Computed values

When Ti₂HfSr₂BaO₉ (space group P3̄m1) is calculated with WC (remark: doubtful: it includes the strain energy of another functional's geometry), the Ba₃HfTi₂O₉–Sr₃HfTi₂O₉ mixing energy (P3̄m1 endmembers as reference) is 4.453 meV atom⁻¹.